Computed values

SrYScTe4 [Pnma, #62]
functional: DFT-HSE06
computed energy gap: 1.29 eV

Ba4Ga3Si [Pmm2]
functional: DFT-r2SCAN
computed energy gap: 0.00 eV

BaCuP [P6_3/mmc, #194]
functional: DFT-r2SCAN
computed energy gap: 0.00 eV

orthorhombic zinc tin nitride [Pna2_1, #33]
functional: an optimally tuned hybrid with spin-orbit coupling
computed energy gap: 1.33 eV